First-principles data

Within AM05, neutral antisite gallium on the tin sublattice (Ga_Sn) (site 2 of 2) in Pd9GaSn2 (I4mm) (24-atom cell) is found to have a DOS near EF (about ±0.4 eV) of 0.396 states/eV per atom. BeP2(001) (P2_1/c) (3.4 Å film) was studied in rSCAN (remark: doubtful: it includes the strain energy of another functional's geometry), where its γ_surf equals 0.83 J/m^2. Within N12, a neutral Th vacancy in ThS2 (Fm-3m) (48-atom cell) (remark: doubtful: the moment doesn't fit the electron count, so bands are partly filled on this k-mesh) is found to have a total magnetization of the cell of 3.551 Bohr magnetons and a largest single-site spin moment (m_max) of 0.210 Bohr magnetons. Within DFT (LDA), an aluminum substitutional on cobalt (Al_Co) in marcasite-type CoSe2 (1 in 8) is found to have a DOS near EF (about ±0.4 eV) of 0.691 states/eV per atom. Within DFT-r2SCAN, the (10-10) surface of Cd2HgO3 (R-3m) (3.9 Å film) is found to have a mean nearest-neighbour (NN) spacing of 2.072 angstrom, a distance between the top and bottom atomic planes of the slab of 4.950 angstrom and a smallest interatomic separation of 1.939 angstrom. Within vdW-DF-C09, a neutral hydrogen interstitial defect (H_i) in RbC (Pnma) (32-atom cell) is found to have a total magnetization of the cell of 1 Bohr magnetons and a largest single-site spin moment (m_max) of 0.354 Bohr magnetons. A gallium substitutional on tin (Ga_Sn) in RbSn2Cl5 (I4/mcm) (12.5% Ga) was studied in DFT-r2SCAN, where its a equals 8.105 angstrom, its lattice parameter c equals 14.35 angstrom, its average distance from the impurity site to the 8 nearest atoms equals 3.099 angstrom and its relative variation of the volume per atom equals 0.212 %. A neutral oxygen interstitial (O_i) in K2TaSnO6 (Fm-3m) (30-atom cell) was studied in DFT-r2SCAN (remark: doubtful: the average over energy may be far from the value at the Fermi level itself, and can even change the other way), where its DOS near EF (about ±0.4 eV) equals 0.522 states/eV per atom. A neutral Mo vacancy (next to 10 Mo and 4 Ta) in Ta2Mo5 (R-3m) (28-atom cell, Ta-rich) was studied in DFT-r2SCAN, where its formation energy equals 3.61 eV. Within rVV10, a tellurium substitutional on selenium (Te_Se) (site 3 of 7) in TiSn3SSe7 (Pm) (1 in 14) is found to have a substitutional energy of 0.51 eV. An indium substitutional on tin (In_Sn) (site 2 of 2) in ordered Sn0.25Si0.25Ge0.5 (Pmc2_1) (1 in 8) was studied in DFT-HSE06 (remark: doubtful: it includes the strain energy of another functional's geometry), where its substitutional energy equals 0.53 eV. Within SevenNet-l3i5 (machine-learned potential), Ru3Pt2Ni (P3m1) is found to have a volume of 14.2 Å³ per atom.